1. Y2NiZnO6 (No. 148), (11-20) surface plane, thickness t = 10.9 Å: HSE ionization potential 7.3 eV
2. Ca5As3 (P63/mcm), Na substituting for Ca (14-fold site), 1 in 20: GGA-PBEsol electronic DOS in a window of about ±0.4 eV centered on the Fermi energy 0.262 states/eV per atom
3. VW2GeSi5 (No. 107), neutral Si-on-Ge antisite defect, 36 atoms/cell: HSEsol electronic DOS in a window of about ±0.4 eV centered on the Fermi energy 0.205 states/eV per atom
4. WTlOBr4 (No. 12), neutral O vacancy, 28-site supercell, all Δμ = 0 relative to the elemental phases: HSE (remark: doubtful: it includes the strain energy of another functional's geometry) ΔE_f 5.2 eV
5. CsCo2S2 (No. 139), (101) surface plane, thickness t = 3.6 Å: GGA-PBEsol surface energy γ 0.7 J/m^2
6. Zr4Cu3 (No. 139), (101) surface plane, thickness t = 12.7 Å: vdW-DF3-opt1 electronic DOS in a window of about ±0.2 eV centered on the Fermi energy 0.861 states/eV per atom
7. LaZnNiGe2 (No. 119), (100) surface plane, thickness t = 4.1 Å: r²SCAN theoretical E_gap 0.0 eV
8. CuZrF6 (No. 12), (001) surface plane, thickness t = 8.3 Å: HSE (remark: doubtful) electron affinity (EA) 5.8 eV
9. Mg2LaAs2, (10-11) slab, ca. 10 Å thick, in the ordered crystal's own setting: GGA-PBEsol cell parameter a 4.357 Å, lattice parameter b 16.20 Å, mean nearest-neighbour distance 2.686 Å, geometric thickness (center to center of the outermost atoms) 9.234 Å
10. Y4AgZn (No. 123), neutral Y-on-Zn antisite defect, 24-site supercell, all Δμ = 0 relative to the elemental phases: GGA-PBEsol ΔE_f 1.6 eV
11. MgCu5 (No. 216), Pb incorporated on the Mg sublattice, 1 in every 4 substituted: revTPSS (remark: doubtful: it includes the strain energy of another functional's geometry) substitutional energy 0.8 eV
12. Pt3TeSSe4 (No. 143), neutral Te-on-Se antisite defect (site 2 of 2), 27-site supercell, all Δμ = 0 relative to the elemental phases: rMS-RPBEl (remark: doubtful: it includes the strain energy of another functional's geometry) ΔE_f -0.1 eV
13. Sr2PtZn (No. 38): BLYP electronic DOS in a window of about ±0.4 eV centered on the Fermi energy 0.536 states/eV per atom
14. Pd4NiCuSn2 (No. 47), Zn incorporated on the Ni sublattice, 1 in every 4 substituted: GGA-PBEsol electronic DOS in a window of about ±0.4 eV centered on the Fermi energy 0.443 states/eV per atom
15. LaNiAgSi2 (No. 129), (100) surface plane, thickness t = 4.2 Å: r²SCAN electron work function 3.0 eV
16. La2Pd3ZnGe4 (No. 21): r²SCAN+SOC electronic DOS in a window of about ±0.4 eV centered on the Fermi energy 0.390 states/eV per atom